Formula  Symmetry  System  Method  Remark  Result
orthorhombic Au6Ag2Ge  Cmmm  neutral Ag-on-Au antisite defect (Ag_{Au}) (next to 2 Ag, 7 Au and 2 Ge), 27-atom cell  HSE06 hybrid DFT  doubtful: the cells may differ in a second way, such as a distortion that only some of them made, so their differences needn't come from the stated change  DOS within ~0.4 eV of E_F 0.260 states/eV per atom
PtSe2  R-3m  sheet, 2 layers  r2SCAN+rVV10  -  ionization potential (IP) 5.6 eV
tetragonal Ta3Mo2  I4/mmm  -  EAM (force field)  -  mean atomic volume 17 Å3/atom
rhombohedral Mg2MoInO6  R3  substitutional Be on the Mg site (Be_{Mg}) (site 1 of 2), 1 in 8  PBE0-1/3  -  total spin moment per cell 4 μB; highest spin moment of any atom 0.628 μB
tetragonal MgNiSi  P4/nmm  substitutional Al on the Ni site (Al_{Ni}), 1 in 8  r2SCAN meta-GGA  -  DOS within ~0.4 eV of E_F 0.448 states/eV per atom
cubic Laves phase TaCr2  -  substitutional Zr on the Cr site (Zr_{Cr}), 1 in 16  GGA-PBEsol  -  DOS within ~0.4 eV of E_F 0.954 states/eV per atom
orthorhombic CrMnSb2O8(0 1 0)  Cmmm  9.9 Å film  HSE12s  not the ground state  ionization potential (IP) 8.4 eV
tetragonal Zn2PAt  I-42d  -  HSE06 hybrid DFT  -  calculated band gap E_g 2.1 eV
YFBr2  -  neutral vacant Y site (Va_{Y}) in a sheet, 36-atom cell  HSE06 hybrid DFT  -  geometric thickness (center to center of the outermost atoms) 4.023 Å; average nearest-neighbor outward relaxation at the defect site 0.140 Å; max. displacement of host atoms 0.724 Å
NiAgF2  R-3m  (11-20) surface, 5.8 Å film  GGA-PBEsol  -  vacuum work function 4.6 eV
hexagonal HfNiGe  P63mc  -  PBEsol+DMFT  -  largest local d moment surviving at long times in the paramagnet 0.017 μB; instantaneous d-shell moment (maximum over sites) 1.012 μB; quasiparticle mass enhancement 1.116
Co3Ni5  Cmmm  Pt substituting for Ni (site 3 of 3), 1 in 20  r2SCAN meta-GGA  -  DOS within ~0.4 eV of E_F 0.904 states/eV per atom; spin polarization near E_F -69.81 %; total spin moment per cell 36.98 μB; highest spin moment of any atom 2.029 μB
orthorhombic MnAl5Cd  Ama2  -  r2SCAN meta-GGA  -  DOS within ~0.4 eV of E_F 0.483 states/eV per atom; alloy formation enthalpy from the Cmcm parent compounds MnAl6 and MnCd6 127.6 meV/atom
monoclinic Ba3Au4Cu2  C2/m  -  r2SCAN+SOC  doubtful: it includes the strain energy of another functional's geometry  heat of formation -0.6 eV/atom
orthorhombic GeO2 (germania)  Ama2  substitutional In on the Ge site (In_{Ge}), 1 in 12  GGA-PBEsol  -  total spin moment per cell 1 μB; highest spin moment of any atom 0.239 μB
SrMgAg5  -  (100) slab, about 7 Å thick, with Cu for the outermost Ag  GGA-PBEsol  doubtful  DOS within ~0.2 eV of E_F 0.451 states/eV per atom